First-principles data

Crystal; System; Method; Remark; Result
H-terminated Si(110) (one H per surface Si atom); "etch step (*Si)(*SiH)SiF2 + HCl(g) → (*Si)SiClF2 + *SiH2 (HCl breaking the Si-Si chain bond; once the site has reacted with 1 HF), simulation box with 1.25 nm² in-plane area"; transition-state theory on HSE06-D3(BJ)//r2SCAN+rVV10 with a CCSD(T) cluster correction; r2SCAN+rVV10 missed its lab check on barriers; "log10 of the rate of crossing the barrier in s⁻¹ (from the gas at 1 Torr, per free site, 25 °C) -22.1; log10 of the rate of crossing the barrier in s⁻¹ (from the gas at 1 Torr, per free site, 250 °C) -11.4; log10 of the rate of crossing the barrier in s⁻¹ (from the gas at 1 Torr, per free site, 600 °C) -5.6; log10 of the rate constant of crossing the barrier in s⁻¹ (from the adsorbed state, 25 °C) -15.6; log10 of the rate constant of crossing the barrier in s⁻¹ (from the adsorbed state, 250 °C) -3.9"
α-cristobalite SiO2(101) with 4.9 Q3 silanols (single Si-OH) per nm²; "reaction Ge-O-H* + HfCl4 → Ge-O-HfCl3* + HCl (next cycle's ligand exchange; following O-H* + GeCl4 → O-GeCl3* + HCl and then O-GeCl3* + H2O → O-GeCl2(OH)* + HCl and then O-GeCl2(OH)* + H2O → O-GeCl(OH)2* + HCl and then O-GeCl(OH)2* + H2O → O-Ge(OH)3* + HCl; the grafted Ge is bonded to one O of the surface), slab model with a 1.63 nm² lateral cell"; transition-state theory on rev-vdW-DF2//r2SCAN+rVV10; "r2SCAN+rVV10 missed its lab check on barriers; the products lie above the transition state"; "log10 of the rate of crossing the barrier in s⁻¹ (from the gas at 1 Torr, per free site, 300 °C) 4.3; log10 of the rate of crossing the barrier in s⁻¹ (from the gas at 1 Torr, per free site, 400 °C) 3.9; log10 of the rate constant of crossing the barrier in s⁻¹ (from the adsorbed state, 100 °C) 3.6; log10 of the rate constant of crossing the barrier in s⁻¹ (from the adsorbed state, 200 °C) 5.6; log10 of the rate constant of crossing the barrier in s⁻¹ (from the adsorbed state, 300 °C) 6.9; log10 of the rate constant of crossing the barrier in s⁻¹ (from the adsorbed state, 400 °C) 7.9"